Computed values

Within HSE06 hybrid DFT, the point defect Na(Al) in wurtzite AlN (P6_3mc) (charge 0, spin 1, about Cs symmetry, nucleus: Na with 4 N at 2.15 to 2.21 Å, part of the defect, 2.21 Å from the atom with the most spin) is found to have a ²³Na nuclear quadrupole coupling constant of -5.68 MHz, a quadrupole asymmetry parameter of 0.61, a spin density integrated over the atom's Voronoi cell of 0.058 electrons, a site-projected net spin of s character (PAW sphere) of -0.002 electrons and a p-orbital spin population in the atom's PAW sphere of 0.022 electrons.

Within RPBE//r2SCAN+rVV10, the reaction CH3(g) + H* → CH4(g) (abstraction by a radical) at a surface Si atom on (001)-oriented silicon with a chemisorbed hydrogen adlayer (2×1 reconstruction) (2.36 nm² supercell) (remark: not checked against measurements) is found to have a reactant adsorption energy (negative if bound) of 0.07 eV, an E(separated products) − E(separated reactants) of -1.30 eV, a ΔE (separated reactants → adsorbed products, before desorption) of -1.17 eV and a desorption energy of the gas-phase product of -0.12 eV.

Within ωB97M-V//r2SCAN+rVV10, the reaction O-GaMe2* + H2O → O-GaMe(OH)* + CH4 (co-reactant's ligand exchange; following O-H* + GaMe3 → O-GaMe2* + CH4; the grafted Ga is bonded to one O and one OH of the surface) on OH-covered bixbyite In2O3(111), bridging OH site density 3.4 per nm² (1.78 nm² surface cell) (remark: r2SCAN+rVV10 missed its lab check on barriers; the barrier may be largely the molecule's release from another site) is found to have an energy barrier from a local minimum to a saddle point, largest along the path of 1.51 eV and a relative energy of the transition state (zero = separated reactants) of 0.43 eV.

One Xe atom in non-crystalline TiSi2O6 (at one cell's bottleneck, in a ring of 2 Ti, 5 Si and 7 O atoms, centred 1.53 Å from the nearest atom of the undisturbed glass, closest contact Xe to Ti 2.74 Å) was studied in r2SCAN+rVV10 (remark: a learned potential made the glass; bonds of the glass change), where its hop length d over the migration barrier equals 4.4 angstrom, its max net atomic shift over the hop (glass atoms only) equals 1.0 angstrom, its single-jump E_a from the less stable side (coarser settings) equals 0.33 eV and its ΔE‡ for that one hop from the deeper to the shallower site (coarser settings) equals 2.75 eV.

Within r2SCAN meta-GGA, Be at the Cu(111)/TiN(111) coincidence interface with N-terminated TiN (solute coverage 1 atom per 0.66 nm², 4:3 coincidence cell, 30° rotation, TiN strained -2.4% and -2.4%) (remark: not checked against measurements; an idealized interface, with no sites tried inside the TiN) is found to have an E_seg,FS (solute, bulk Cu substitutional site to Cu fracture surface, negative if bound) of 0.01 eV.

Ca on Ga's site next to a vacancy of Ga in beta-Ga2O3 (C2/m) (on the Ga site with 4 O neighbours at a mean 1.84 Å and the Ga site with 6 O neighbours at a mean 2.00 Å, net spin 1 μB at charge -1 and 0 μB at charge -2) was studied in HISS (remark: one charge is never the lowest (negative U); such barriers missed their lab check, and real ones can be far lower), where its classical e⁻ capture barrier (CCD curve crossing, q_initial = -1) equals 0.03 eV and its Marcus barrier height for electron trapping at the defect with charge -1 equals 0.02 eV.

Within rev-vdW-DF2, NH3 adsorbed on Ir(100) is found to have a nearest surface Ir distance from adsorbate N of 2.14 angstrom and a N–H bond distance in the adsorbate of 1.02 angstrom.

The ligand transfer F* + AlH(CH3)2 → H* + AlF(CH3)2, which hands H to a top Al atom (originally bonded to 2 O and 2 F) on fluorinated alpha-Al2O3(0001), 10.2 F/nm² (1.37 nm² surface cell) was studied in r2SCAN+rVV10 (remark: the starting site has a lower form), where its change in zero-point energy on adsorption, before reaction equals 0.09 eV and its ΔE_ZPE for the reaction, from isolated reactants to isolated products equals 0.02 eV.